First-principles data

Crystal & Symmetry & Functional & Result \\
\hline
Co₂Ni₃Pt₂ & No. 12 & DFT-r2SCAN & saturation magnetization 0.95 T; spin polarisation at the Fermi level -63 % \\
SrSc5In3 & P63/mcm & DFT-r2SCAN & saturation magnetization 0.094 T; spin polarisation at the Fermi level 71 % \\
Y2Sc2BiSb & I4mm & r2SCAN+rVV10 & saturation magnetization 0.21 T; spin polarisation at the Fermi level -2 % \\
Mn₂Fe₃Nb(PO₄)₆ & No. 146 & r2SCAN+U & saturation magnetization 0.13 T \\
CaAl₃(BO₃)₄ & No. 155 & DFT-r2SCAN & saturation magnetization 0.064 T \\
Fe₂Pd₇Cu₂ & No. 12 & DFT-r2SCAN & saturation magnetization 0.63 T; spin polarisation at the Fermi level -50 % \\
Fr₂LiCeBr₆ & No. 225 & r2SCAN+U & saturation magnetization 0.032 T \\
K₂YUS₄ & No. 10 & r2SCAN+rVV10 & saturation magnetization 0.17 T; spin polarisation at the Fermi level 95 % \\
LaEuGe₂O₇ & No. 5 & DFT-r2SCAN & saturation magnetization 0.42 T \\
FeNiPt2 & Cmmm & DFT-r2SCAN & saturation magnetization 1.08 T; spin polarisation at the Fermi level -63 % \\
LaFe12 & I4/mmm & DFT-r2SCAN & saturation magnetization 2.00 T; spin polarisation at the Fermi level -53 % \\
BaScOsO₆ & No. 149 & DFT-r2SCAN & saturation magnetization 0.084 T; spin polarisation at the Fermi level 100 % \\
KEuGeS₄ & No. 4 & r2SCAN+rVV10 & saturation magnetization 0.39 T; spin polarisation at the Fermi level 95 % \\
ScZnGa & No. 44 & DFT-r2SCAN & saturation magnetization 0.035 T; spin polarisation at the Fermi level 14 % \\
MnZrTe4 & P2/m & r2SCAN+rVV10 & saturation magnetization 0.22 T; spin polarisation at the Fermi level 66 % \\
Hf3VPd12 & P4/mmm & DFT-r2SCAN & saturation magnetization 0.087 T; spin polarisation at the Fermi level 56 % \\